Computed values

CoNiGeSi (Pmn21), (010) surface, 16.0 Å film by AM05 -> work function 4.48 eV
cubic Co$_{3}$Pt(111) surface (Pm$\bar{3}$m, No. 221), film thickness 4.2 Å by SevenNet-0 (machine-learned potential) -> E$_{surf}$ 1.48 J m-2
SrSnO3 (Imma) by optB86b-vdW (remark: doubtful: it includes the strain energy of another functional's geometry) -> formation enthalpy -2.47 eV/atom
CsCl-type MnPd(110) surface, film thickness 8.7 Å by r²SCAN (remark: not the ground state) -> net magnetic moment μ 2.29 μ_B/atom
tetragonal Mn$_{2}$FeCo$_{5}$ (I4/mmm, No. 139) by MEAM (force field) -> V/N 11.3 Å3/atom
tetragonal V$_{2}$MnFe(110) surface (P4/mmm, No. 123), film thickness 8.0 Å by optB88-vdW (remark: doubtful: it includes the strain energy of another functional's geometry) -> E$_{surf}$ 2.80 J m-2
trigonal Nb$_{2}$CN(11$\bar{2}$0) surface (P3m1, No. 156), film thickness 6.5 Å by PET-OMat-S (machine-learned potential) -> E$_{surf}$ 1.44 J m-2
Ni2Cu3 (Immm) by PBEsol -> lattice constant a 2.489 Å, lattice constant b 3.543 Å, c 12.42 Å, calculated density 9.339 g/cm³, mean nearest-neighbour (NN) spacing 2.467 Å, shortest interatomic distance 2.457 Å
rhombohedral MgZnSe$_{2}$ (R3m, No. 160), neutral Zn vacancy defect (VZn), supercell of 28 atoms by PBEsol (remark: doubtful: the moment doesn't fit the electron count, so bands are partly filled on this k-mesh) -> total magnetic moment per cell 1.821 μB, maximum site-projected spin moment 0.185 μB
monoclinic Ta$_{2}$WS$_{6}$ (Cm, No. 8), 2D form, 2 monolayers by LDA -> D(E) averaged from about 0.2 eV below to about 0.2 eV above E$_{F}$ 0.546 states/eV per atom
trigonal Al$_{6}$SbP$_{2}$As$_{3}$ (P31m, No. 157) by PBEsol -> total (electronic + ionic) dielectric constant 11.8
tetragonal YCo$_{2}$Ge$_{2}$ (I4/mmm, No. 139), Pd atom occupying a Co lattice site (PdCo), site fraction 1/10 by LAK (remark: doubtful: it includes the strain energy of another functional's geometry) -> substitutional energy -0.36 eV